Relaxed structures from a DFT study of the reaction C6H6N* + H* → aniline at a full inhibitor layer of aniline (bound by aniline + NH2* → C6H6N* + NH3; 3.8 per nm²) on aminated monoclinic HfO2(001), with 3.8 bridging NH2 and 3.8 bridging OH per nm²

They can include metastable forms and reference structures, such as a clean host or a free molecule. Learned potentials proposed many of the starting structures, and made any amorphous part.

A slab (C24H40Hf32N8O64), relaxed in r2SCAN+rVV10 with the first 40 atoms held:
168
Lattice="10.179 0 0 0 10.3684 0 0 0 32.5" pbc="T T F"
H 9.373 1.047 6
H 4.284 1.05 6.001
H 4.287 6.232 6
H 9.374 6.232 6.001
H 3.098 2.048 6.49
H 8.188 2.046 6.488
H 3.101 7.231 6.486
H 8.187 7.23 6.488
N 3.767 1.36 6.815
N 8.857 1.359 6.814
N 3.769 6.543 6.813
N 8.856 6.543 6.815
O 4.429 3.962 7.258
O 9.518 3.962 7.258
O 4.428 9.146 7.258
O 9.518 9.146 7.258
H 0.518 0.019 7.366
H 5.608 0.019 7.366
H 0.519 5.203 7.366
H 5.607 5.203 7.37
O 1.145 0.739 7.639
O 6.234 0.739 7.64
O 1.146 5.925 7.638
O 6.234 5.923 7.642
Hf 2.993 4.974 8.156
Hf 8.082 4.974 8.157
Hf 2.992 10.159 8.157
Hf 8.082 10.158 8.157
Hf 5.071 2.413 8.383
Hf 10.161 2.412 8.382
Hf 5.071 7.597 8.383
Hf 10.16 7.596 8.383
O 1.775 3.385 8.637
O 6.864 3.384 8.637
O 1.775 8.568 8.637
O 6.864 8.569 8.637
O 3.574 1.24 9.471
O 8.664 1.239 9.47
O 3.574 6.424 9.47
O 8.663 6.423 9.471
O 4.039 3.898 9.774
O 9.128 3.897 9.775
O 4.038 9.082 9.775
O 9.129 9.082 9.774
O 0.781 1.694 10.33
O 5.87 1.694 10.331
O 0.78 6.878 10.33
O 5.869 6.878 10.331
Hf 2.464 2.777 10.657
Hf 7.553 2.777 10.657
Hf 2.463 7.961 10.657
Hf 7.553 7.961 10.657
Hf 4.699 0.223 11.11
Hf 9.788 0.222 11.11
Hf 4.699 5.406 11.11
Hf 9.788 5.407 11.11
O 1.325 4.306 11.364
O 6.414 4.306 11.365
O 1.325 9.49 11.365
O 6.415 9.491 11.364
O 3.129 1.334 12.045
O 8.22 1.335 12.045
O 3.13 6.519 12.045
O 8.218 6.519 12.045
O 3.627 3.84 12.332
O 8.715 3.841 12.334
O 3.626 9.025 12.333
O 8.716 9.024 12.331
O 0.335 0.859 13.021
O 5.426 0.86 13.02
O 0.336 6.044 13.02
O 5.425 6.043 13.021
Hf 2.057 4.948 13.27
Hf 7.148 4.949 13.271
Hf 2.058 10.133 13.271
Hf 7.147 10.132 13.27
Hf 4.288 2.402 13.717
Hf 9.376 2.401 13.716
Hf 4.286 7.585 13.716
Hf 9.377 7.587 13.717
O 0.908 3.444 14.011
O 5.997 3.447 14.017
O 0.907 8.631 14.016
O 5.997 8.629 14.012
O 2.715 1.275 14.605
O 7.803 1.275 14.605
O 2.713 6.46 14.606
O 7.804 6.459 14.605
O 3.195 3.942 14.91
O 8.283 3.941 14.915
O 3.194 9.125 14.914
O 8.284 9.127 14.909
O 4.955 1.833 15.76
O 10.044 1.833 15.758
O 4.954 7.017 15.758
O 10.044 7.018 15.76
Hf 1.678 2.765 15.974
Hf 6.767 2.766 15.98
Hf 1.677 7.95 15.979
Hf 6.767 7.949 15.974
Hf 3.749 0.228 16.236
Hf 8.839 0.23 16.232
Hf 3.749 5.414 16.233
Hf 8.839 5.412 16.237
O 0.552 4.464 16.629
O 5.64 4.462 16.641
O 0.551 9.647 16.64
O 5.641 9.649 16.631
H 1.173 5.166 16.961
H 6.258 5.161 16.981
H 1.169 10.345 16.98
H 6.262 10.35 16.964
O 2.313 1.239 17.119
O 7.401 1.235 17.121
O 2.31 6.418 17.121
O 7.401 6.423 17.118
H 3.853 3.123 17.425
H 8.943 8.306 17.417
H 8.929 3.117 17.467
H 3.839 8.299 17.462
N 3.081 3.776 17.555
N 8.168 3.787 17.575
N 3.078 8.969 17.572
N 8.172 8.959 17.552
C 2.759 3.686 18.935
C 7.804 3.711 18.948
C 2.718 8.892 18.946
C 7.858 8.867 18.933
H 6.369 0.058 18.98
H 1.446 0.263 18.988
H 1.27 5.245 18.973
H 6.539 5.456 18.987
H 9.044 1.987 19.299
H 4.23 2.154 19.289
H 3.966 7.172 19.294
H 9.331 7.335 19.277
C 1.773 4.474 19.537
C 6.916 4.612 19.546
C 6.876 9.656 19.541
C 1.829 9.789 19.546
C 8.343 2.689 19.741
C 3.442 2.758 19.732
C 3.263 7.872 19.737
C 8.546 7.939 19.726
C 1.462 4.305 20.88
C 6.564 4.468 20.882
C 6.574 9.487 20.886
C 1.48 9.644 20.883
C 3.134 2.601 21.073
C 7.991 2.554 21.074
C 2.915 7.736 21.071
C 8.247 7.782 21.069
H 0.687 4.923 21.32
H 5.875 5.181 21.32
H 5.803 10.106 21.331
H 0.789 10.354 21.323
H 8.419 1.745 21.655
H 3.677 1.87 21.661
C 2.13 3.366 21.656
C 7.087 3.438 21.653
H 3.348 6.929 21.652
H 8.794 7.051 21.653
C 7.247 8.549 21.658
C 2.01 8.617 21.653
H 1.878 3.238 22.701
H 6.802 3.33 22.692
H 7.002 8.421 22.705
H 1.728 8.508 22.693

A slab (C24H40Hf32N8O64), relaxed in r2SCAN+rVV10 with the first 40 atoms held:
168
Lattice="10.179 0 0 0 10.3684 0 0 0 32.5" pbc="T T F"
H 9.373 1.047 6
H 4.284 1.05 6.001
H 4.287 6.232 6
H 9.374 6.232 6.001
H 3.098 2.048 6.49
H 8.188 2.046 6.488
H 3.101 7.231 6.486
H 8.187 7.23 6.488
N 3.767 1.36 6.815
N 8.857 1.359 6.814
N 3.769 6.543 6.813
N 8.856 6.543 6.815
O 4.429 3.962 7.258
O 9.518 3.962 7.258
O 4.428 9.146 7.258
O 9.518 9.146 7.258
H 0.518 0.019 7.366
H 5.608 0.019 7.366
H 0.519 5.203 7.366
H 5.607 5.203 7.37
O 1.145 0.739 7.639
O 6.234 0.739 7.64
O 1.146 5.925 7.638
O 6.234 5.923 7.642
Hf 2.993 4.974 8.156
Hf 8.082 4.974 8.157
Hf 2.992 10.159 8.157
Hf 8.082 10.158 8.157
Hf 5.071 2.413 8.383
Hf 10.161 2.412 8.382
Hf 5.071 7.597 8.383
Hf 10.16 7.596 8.383
O 1.775 3.385 8.637
O 6.864 3.384 8.637
O 1.775 8.568 8.637
O 6.864 8.569 8.637
O 3.574 1.24 9.471
O 8.664 1.239 9.47
O 3.574 6.424 9.47
O 8.663 6.423 9.471
O 4.039 3.898 9.775
O 9.129 3.897 9.774
O 4.039 9.082 9.774
O 9.128 9.082 9.775
O 0.781 1.693 10.33
O 5.87 1.694 10.331
O 0.78 6.877 10.331
O 5.869 6.878 10.331
Hf 2.464 2.777 10.656
Hf 7.554 2.777 10.656
Hf 2.464 7.961 10.657
Hf 7.553 7.961 10.657
Hf 4.699 0.222 11.11
Hf 9.788 0.222 11.11
Hf 4.699 5.406 11.11
Hf 9.789 5.406 11.11
O 1.325 4.305 11.365
O 6.415 4.306 11.363
O 1.325 9.49 11.363
O 6.415 9.49 11.365
O 3.13 1.334 12.045
O 8.218 1.333 12.045
O 3.129 6.518 12.045
O 8.219 6.519 12.045
O 3.626 3.84 12.333
O 8.717 3.839 12.331
O 3.626 9.023 12.331
O 8.715 9.024 12.333
O 0.336 0.859 13.02
O 5.424 0.858 13.021
O 0.335 6.042 13.021
O 5.426 6.043 13.02
Hf 2.058 4.948 13.271
Hf 7.148 4.948 13.269
Hf 2.058 10.132 13.269
Hf 7.147 10.132 13.271
Hf 4.286 2.401 13.716
Hf 9.377 2.401 13.717
Hf 4.287 7.585 13.716
Hf 9.376 7.586 13.715
O 0.908 3.446 14.017
O 5.998 3.444 14.01
O 0.909 8.628 14.011
O 5.997 8.63 14.016
O 2.713 1.275 14.605
O 7.805 1.273 14.605
O 2.715 6.459 14.605
O 7.803 6.459 14.605
O 3.194 3.94 14.915
O 8.284 3.942 14.907
O 3.195 9.126 14.909
O 8.284 9.124 14.914
O 4.955 1.833 15.759
O 10.045 1.833 15.76
O 4.956 7.015 15.759
O 10.045 7.017 15.759
Hf 1.678 2.764 15.979
Hf 6.767 2.764 15.974
Hf 1.678 7.949 15.974
Hf 6.767 7.948 15.978
Hf 3.75 0.229 16.231
Hf 8.838 0.226 16.237
Hf 3.751 5.41 16.237
Hf 8.84 5.413 16.231
O 0.551 4.463 16.641
O 5.642 4.463 16.632
O 0.553 9.648 16.629
O 5.64 9.644 16.64
H 1.169 5.162 16.979
H 6.263 5.165 16.963
H 1.172 10.349 16.963
H 6.258 10.344 16.98
O 2.314 1.235 17.121
O 7.401 1.237 17.118
O 2.315 6.423 17.118
O 7.402 6.418 17.12
H 8.943 3.12 17.419
H 3.85 8.306 17.431
H 3.835 3.114 17.475
H 8.929 8.3 17.469
N 3.077 3.787 17.579
N 8.172 3.774 17.552
N 3.079 8.962 17.556
N 8.169 8.97 17.576
C 2.705 3.714 18.949
C 7.856 3.687 18.932
C 2.755 8.881 18.935
C 7.799 8.892 18.947
H 1.285 0.091 18.966
H 6.531 0.267 18.985
H 6.376 5.255 18.975
H 1.447 5.464 18.981
H 3.935 1.984 19.31
H 9.321 2.149 19.282
H 9.039 7.168 19.301
H 4.207 7.335 19.299
C 6.876 4.481 19.537
C 1.818 4.619 19.543
C 1.777 9.684 19.533
C 6.907 9.79 19.543
C 3.235 2.691 19.747
C 8.536 2.756 19.729
C 8.335 7.869 19.74
C 3.426 7.95 19.739
C 6.568 4.314 20.881
C 1.458 4.479 20.876
C 1.464 9.526 20.877
C 6.548 9.643 20.876
C 2.876 2.559 21.078
C 8.23 2.599 21.07
C 7.977 7.731 21.071
C 3.117 7.805 21.081
H 5.799 4.938 21.324
H 0.769 5.195 21.31
H 0.698 10.158 21.313
H 5.855 10.354 21.313
C 7.068 8.612 21.648
H 3.297 1.75 21.663
H 8.769 1.863 21.655
C 1.973 3.448 21.652
C 7.231 3.37 21.655
H 8.404 6.923 21.654
H 3.652 7.071 21.673
C 2.121 8.585 21.659
H 6.978 3.241 22.7
H 1.681 3.343 22.689
H 1.867 8.466 22.705
H 6.779 8.501 22.686

A slab (C18H33Hf32N7O64), relaxed in r2SCAN+rVV10 with the first 40 atoms held:
154
Lattice="10.179 0 0 0 10.3684 0 0 0 32.5" pbc="T T F"
H 9.373 1.047 6
H 4.284 1.05 6.001
H 4.287 6.232 6
H 9.374 6.232 6.001
H 3.098 2.048 6.49
H 8.188 2.046 6.488
H 3.101 7.231 6.486
H 8.187 7.23 6.488
N 3.767 1.36 6.815
N 8.857 1.359 6.814
N 3.769 6.543 6.813
N 8.856 6.543 6.815
O 4.429 3.962 7.258
O 9.518 3.962 7.258
O 4.428 9.146 7.258
O 9.518 9.146 7.258
H 0.518 0.019 7.366
H 5.608 0.019 7.366
H 0.519 5.203 7.366
H 5.607 5.203 7.37
O 1.145 0.739 7.639
O 6.234 0.739 7.64
O 1.146 5.925 7.638
O 6.234 5.923 7.642
Hf 2.993 4.974 8.156
Hf 8.082 4.974 8.157
Hf 2.992 10.159 8.157
Hf 8.082 10.158 8.157
Hf 5.071 2.413 8.383
Hf 10.161 2.412 8.382
Hf 5.071 7.597 8.383
Hf 10.16 7.596 8.383
O 1.775 3.385 8.637
O 6.864 3.384 8.637
O 1.775 8.568 8.637
O 6.864 8.569 8.637
O 3.574 1.24 9.471
O 8.664 1.239 9.47
O 3.574 6.424 9.47
O 8.663 6.423 9.471
O 4.037 3.896 9.782
O 9.126 3.893 9.776
O 4.036 9.083 9.781
O 9.126 9.078 9.786
O 0.793 1.672 10.313
O 5.872 1.69 10.322
O 0.791 6.863 10.297
O 5.876 6.873 10.33
Hf 2.463 2.772 10.659
Hf 7.552 2.775 10.654
Hf 2.454 7.966 10.65
Hf 7.551 7.964 10.671
Hf 4.703 0.226 11.113
Hf 9.786 0.226 11.116
Hf 4.702 5.408 11.111
Hf 9.788 5.419 11.102
O 1.313 4.285 11.369
O 6.406 4.29 11.382
O 1.297 9.457 11.404
O 6.419 9.495 11.37
O 8.224 1.344 12.04
O 3.137 6.531 12.027
O 3.138 1.338 12.051
O 8.219 6.523 12.058
O 8.718 3.865 12.342
O 3.605 9.039 12.344
O 3.631 3.843 12.358
O 8.711 9.041 12.377
O 0.387 6.117 12.945
O 0.373 0.923 12.985
O 5.445 0.874 13.009
O 5.42 6.044 13.023
Hf 2.057 4.946 13.27
Hf 7.126 4.925 13.29
Hf 2.057 10.149 13.292
Hf 7.151 10.139 13.29
Hf 4.306 2.396 13.737
Hf 9.4 2.436 13.699
Hf 4.227 7.573 13.696
Hf 9.383 7.553 13.74
O 5.951 8.643 13.984
O 6.02 3.423 14.059
O 0.901 3.515 14.068
O 0.806 8.765 14.124
O 2.755 1.268 14.621
O 7.872 1.282 14.593
O 2.724 6.411 14.574
O 7.763 6.429 14.623
O 3.15 9.106 14.945
O 3.216 3.899 14.967
O 8.309 3.925 14.957
O 8.228 9.096 15.009
O 10.118 6.833 15.604
O 10.155 1.784 15.68
O 4.926 6.999 15.725
O 5.076 1.732 15.762
Hf 6.676 7.903 15.887
Hf 6.858 2.674 16.005
Hf 1.722 2.787 16.029
Hf 1.55 8.063 16.076
Hf 9.073 0.204 16.178
Hf 3.707 5.44 16.238
Hf 3.784 0.21 16.265
Hf 8.811 5.449 16.278
O 5.664 4.445 16.552
O 0.489 4.404 16.774
O 5.751 9.571 16.77
O 0.264 9.349 16.874
O 2.473 1.327 17.141
H 1.104 5.109 17.093
O 2.292 6.471 17.106
H 6.389 10.282 17.057
O 7.609 1.071 17.15
O 7.631 6.765 17.179
H 6.056 4.853 17.34
H 3.82 8.293 17.472
H 3.801 3.149 17.557
N 8.025 3.788 17.636
N 3.09 8.992 17.598
N 3.099 3.879 17.661
H 8.857 3.212 17.763
H 1.224 0.046 18.89
H 5.657 3.341 18.902
C 7.624 4.221 18.945
C 2.721 3.845 19.032
C 2.813 8.986 18.985
H 1.877 5.822 19.099
H 3.51 1.866 19.342
C 6.345 3.977 19.448
H 9.529 5.129 19.369
H 4.364 7.553 19.421
C 1.794 9.766 19.538
C 2.076 4.918 19.657
C 8.515 4.966 19.725
C 3.028 2.718 19.807
C 3.565 8.165 19.835
C 5.942 4.52 20.666
C 8.121 5.489 20.946
C 1.53 9.703 20.899
H 4.94 4.321 21.028
C 1.751 4.854 21.007
C 2.703 2.664 21.154
C 3.3 8.113 21.195
H 0.736 10.317 21.308
C 6.826 5.287 21.413
H 1.274 5.712 21.467
H 8.827 6.07 21.528
H 2.956 1.775 21.72
C 2.274 8.879 21.737
C 2.056 3.732 21.766
H 3.892 7.461 21.826
H 6.515 5.71 22.36
H 1.802 3.691 22.818
H 2.06 8.839 22.798
